Task: estimate the DFT-r2SCAN result for Mg2PdIn5 [Cmcm].
Answer: width of hyperbolic range 0.00 eV and mean interband ε2 from 800 to 2500 nm 86

Task: estimate the DFT-r2SCAN result for HgGeTeO6 [P312].
Answer: electron mass (in the ab plane) 0.23 m_e and electron mass (along c) 0.25 m_e

Task: estimate the DFT-r2SCAN result for In5ZnZr2 [Pbam].
Answer: interband ε2 (3 eV) 14 and interband ε2 (5 eV) 13

Q: What does DFT-r2SCAN give for NbAmCa2O6 [Pc]?
A: The effective density of valence states at 300 K is 4.4e+20 per cm³, the distance to the next valence band of its spin is 0.00 eV and the distance to the valence top of the other spin is 1.90 eV.

Task: estimate the DFT-r2SCAN result for Mn2TmGe2 [I4/mmm].
Answer: field gradient Vzz (Mn) -0.26 ×10²¹ V/m², field gradient's asymmetry (Mn) 0.10, quadrupole coupling size (Mn) 2.04 MHz, highest NQR line (Mn) 0.610 MHz, field gradient Vzz (Ge) 8.43 ×10²¹ V/m² and field gradient's asymmetry (Ge) 0.00

Q: What does DFT-r2SCAN give for PdSc2 [P-62m]?
A: The states at the Fermi level per eV per atom of its element (Sc 3d) is 1.30 and the states at the Fermi level per eV per atom of its element (Pd 4d) is 0.15.

Task: estimate the r2SCAN+U shifted to the HSE06 gap result for MnTi2P3O12 [R-3c].
Answer: calculated onset above band gap 0.01 eV, onset of direct absorption at 10 per μm 0.46 eV, direct absorption at 589 nm 0.00 per μm and efficiency of an ideal solar cell 0.5 μm thick by direct absorption 3.0 %

Task: estimate the DFT-r2SCAN result for RuMnSi2 [Pmma].
Answer: mean spins with what they induce (Mn) 0.66 μB

Q: What does r2SCAN+rVV10 shifted to the HSE06 gap give for Sr2Hf3S8 [C2/m]?
A: The refractive index at 589 nm (nearly perpendicular to the bc plane) is 2.52, the refractive index at 589 nm (at 7° from c) is 2.65 and the refractive index at 589 nm (along b) is 2.70.

Task: estimate the DFT-r2SCAN result for AlCuBa2 [Amm2].
Answer: quadrupole coupling size (Al) 7.56 MHz and highest NQR line (Al) 2.21 MHz

Task: estimate the DFT-r2SCAN result for Al2Ta3 [P4_132].
Answer: shear modulus 108 GPa, Young's modulus 271 GPa, Poisson ratio 0.25, density 11.8 g/cm³, hydrostatic bulk modulus 183 GPa and universal anisotropy index 0.04

Task: estimate the DFT-r2SCAN result for PdIr2Y3 [P4/mmm].
Answer: states at Fermi level with spin-orbit coupling 0.42 per eV per atom

Q: What does r2SCAN+U give for FeGeB2O6 [P-1]?
A: The electrons per atom (filled shells, Fe 3d) is 6.2, the band centre from the valence band top (filled shells, Fe 3d) is -3.22 eV, the electrons per atom (filled shells, Ge 4s) is 0.6, the band centre from the valence band top (filled shells, Ge 4s) is -10.30 eV, the electrons per atom (filled shells, Ge 4p) is 1.0 and the band centre from the valence band top (filled shells, Ge 4p) is -7.30 eV.

Task: estimate the DFT-r2SCAN result for Ni4La2SbP3 [P-4m2].
Answer: nearest neighbours (Ni–P) 2.32 Å, nearest neighbours (Ni–Sb) 2.45 Å and nearest neighbours (La–Ni) 3.05 Å

Task: estimate the DFT-r2SCAN result for Ta3Cr8Ga [P3m1].
Answer: volume 13.4 Å³/atom

Q: What does r2SCAN+rVV10 give for C10H8CdCl2N2 [Pban]?
A: The hole density of states mass is 7.4 m_e, the effective density of valence states at 300 K is 5.1e+20 per cm³ and the distance to the next valence band is 0.00 eV.

Task: estimate the DFT-r2SCAN result for Sr2IrZn [Amm2].
Answer: wavelength (dip in reflectance) 410 nm and reflectance (dip in reflectance) 43 %

Task: estimate the r2SCAN+U result for MnY2Na3O6 [C2/m].
Answer: nearest neighbours (Mn–O) 1.95 Å, nearest neighbours (Y–O) 2.25 Å and nearest neighbours (Na–O) 2.39 Å

Task: estimate the DFT-r2SCAN result for LuGe2 [Cmcm] (remark: metallic, and in good metals electrons carry most of the heat).
Answer: electronic thermal conductivity by Wiedemann Franz at 300 K 31 W/(m K), bulk over shear modulus 1.55, longitudinal sound speed 4.12 km/s, transverse sound speed 2.43 km/s, mean sound speed 2.69 km/s, Debye temperature 295 K and minimum lattice thermal conductivity 0.68 W/(m K)

Task: estimate the DFT-r2SCAN result for EuLaLiS3 [C2/m].
Answer: states at the Fermi level per eV per atom of its element (La 5d) 0.017, states at the Fermi level per eV per atom of its element (La 4f) 0.003, states at the Fermi level per eV per atom of its element (Eu 5d) 0.013, states at the Fermi level per eV per atom of its element (Eu 4f) 1.56 and states at the Fermi level per eV per atom of its element (S 3p) 0.006

Task: estimate the r2SCAN+rVV10 result for ZrTeS [P63mc].
Answer: field gradient Vzz (S) 0.65 ×10²¹ V/m², field gradient's asymmetry (S) 0.01, quadrupole coupling size (S) 1.09 MHz and highest NQR line (S) 0.544 MHz

Task: estimate the r2SCAN shifted to the HSE06 gap result for UEu2K4Ge4O16 [P-1].
Answer: refractive index at 589 nm (at 42° from b) 1.68, refractive index at 589 nm (at 34° from c) 1.69 and refractive index at 589 nm (at 29° from a) 1.72

Q: What does r2SCAN+rVV10 give for PdSr2As3 [Fmmm]?
A: The electrons per atom (filled shells, Pd 4d) is 9.4, the band centre from the Fermi level (filled shells, Pd 4d) is -3.16 eV, the electrons per atom (filled shells, As 4s) is 1.7, the band centre from the Fermi level (filled shells, As 4s) is -11.06 eV, the electrons per atom (filled shells, As 4p) is 4.0 and the band centre from the Fermi level (filled shells, As 4p) is -3.09 eV.

Task: estimate the r2SCAN+rVV10 result for Zn2Rb2AsP [P-6m2].
Answer: hole mass (in the ab plane) 0.29 m_e